Simulation summary

| Compound | Space group | System | Theory | Remark | Result | experimental value |
|---|---|---|---|---|---|---|
| Sc2Si4O11 | #2 | using the Al2Si4O11 cell parameters | evGW0@r2SCAN | - | computed E_g 7.80 eV | - |
| wurtzite gallium mononitride | - | (10-10)-plane biaxial strain: -2% | r2SCAN | - | computed smallest direct gap 2.434 eV | unstrained GaN (P63mc): band gap = 3.4 eV (bulk) |
| MgWO4 (magnesium wolframate) | #88 | - | LDA | doubtful | hole eff. mass (directional harmonic avg.) 1.720 m_e | - |
| 1T-manganese diselenide | - | (0001)-plane biaxial strain: +2.25% | vdW-DF-cx | without LO-TO splitting | highest-frequency Γ mode without LO–TO splitting 276 cm⁻¹ | - |
| SrCa2Ag2Zn | #12 | - | PBEsol | - | bulk modulus K 37 GPa | - |
| LaBS3 | #12 | - | r2SCAN+D3(BJ)-ATM+SOC | doubtful | hole eff. mass (directional harmonic avg.) 0.703 m_e | - |
| Pd3Au | I4/mmm | at 2 GPa | HSE06 | - | electronic DOS in a window of about ±0.2 eV centered on the Fermi energy 0.907 states/eV per atom; avg. Fermi velocity v_F 4.068 10⁵ m/s | - |
| La2Zr2O5Se2 | #139 | pressurized to 6 GPa | r2SCAN | - | volume 18.0 Å³ per atom | - |
| CaNaSCl | #160 | - | DD-PBE0 | - | computed E_g 5.38 eV | - |
| CaWO4 (calcium wolframate) | #13 | - | PBEsol | - | G_VRH 33.88 GPa; E_Hill 89.40 GPa; Poisson's ratio (Voigt–Reuss–Hill average) 0.319; v_L (polycrystal) 4.507 km/s; polycrystalline transverse sound velocity 2.322 km/s | CaWO4 (I41/a): Young's modulus = 96 GPa; CaWO4 (scheelite, I41/a): shear modulus = 37.4 GPa (single crystal, 298 K, isotropic average); CaWO4 (tetragonal, I41/a): Poisson's ratio = 0.293 (295 K, Hill average of measured adiabatic single-crystal elastic constants), longitudinal speed of sound = 4.697 km/s (293 K, Hill average of measured adiabatic single-crystal elastic constants), transverse speed of sound = 2.466 km/s (293 K, Hill average of measured adiabatic single-crystal elastic constants) |
| HfRuCoAl | F-43m | - | LDA | - | E_f -0.69 eV per atom | - |
| InAl2P3 | #44 | +2.4% (001) biaxial strain, out-of-plane dimension fixed | PBEsol+D3 | - | computed smallest direct gap 1.628 eV | - |
| MgHg2Zn5Se8 | #156 | - | r2SCAN | - | lowest zone-centre optic mode frequency (negative when imaginary) 17.42 cm⁻¹; mean phonon thermal conductivity κ_ph at a temperature of 300 K 2.102 W m⁻¹ K⁻¹; 300 K lattice thermal conductivity (LTC) transverse to the c axis 2.724 W m⁻¹ K⁻¹; phonon thermal conductivity along the c-axis at 300 K 0.857 W m⁻¹ K⁻¹; isotopically pure lattice thermal conductivity κ_pure at 300 K, averaged over x, y and z 2.182 W m⁻¹ K⁻¹ | - |
| Cr3Si-type trimolybdenum silicide | - | - | LDA | without LO-TO splitting | highest-frequency Γ mode without LO–TO splitting 344 cm⁻¹ | - |
| ZrNbSn | #139 | (110)-plane biaxial strain: +1% | r2SCAN | - | lowest zone-centre optic mode frequency (negative when imaginary) 85.53 cm⁻¹ | - |
| NbIrCuAl | #216 | - | PET-OMAD-S (machine-learned potential) | - | G_VRH 25.41 GPa; E_Hill 73.00 GPa; stiffness matrix element C11 202.9 GPa; stiffness matrix element C12 186.5 GPa; stiffness matrix element C44 51.69 GPa; Poisson's ratio (Voigt–Reuss–Hill average) 0.437 | - |